DFT results

[r²SCAN] orthorhombic FePt₂V (Pmmn): theoretical band gap = 0.00 eV
[r²SCAN] tetragonal Ag₃LaZn (I4mm): density of electronic states at εF = 0.54 per eV per atom
[r²SCAN] Sc6NiAl2 (P-62m): magnetic polarization J = 0.19 T, Fermi-level spin polarization = 61 %
[r²SCAN] NaSbO3 (Fd-3m): magnitude of the Sb quadrupole coupling constant = 10.9 MHz, position of the highest-frequency peak in the antimony NQR spectrum = 3.26 MHz, principal component of the electric field gradient at the oxygen site = 10.0 ×10²¹ V/m², oxygen electric field gradient (EFG) asymmetry parameter = 0.85, magnitude of the O quadrupole coupling constant = 6.20 MHz, position of the highest-frequency peak in the oxygen NQR spectrum = 1.68 MHz
[r²SCAN] Ta3AlC2 (P63/mmc): ε1 at 633 nm = 21, optical dielectric constant (imaginary part, 633 nm) = 34
[r²SCAN] orthorhombic Cu₂In₉Y₃ (Immm): distance between the nearest copper and indium atoms = 2.78 Å, In–In nearest-neighbor distance = 2.85 Å, distance between the nearest yttrium and copper atoms = 3.22 Å, distance between the nearest yttrium and indium atoms = 3.24 Å
[r²SCAN] Mn3P2 (C2/m): ⟨q_Bader⟩(Mn) = 0.77 e, ⟨q_Bader⟩(P) = -1.16 e
[r²SCAN] tetragonal MgNi₂Si₂ (I4/mmm): interband ε2 at 3 eV = 7.3, interband ε2 at 5 eV = 7.2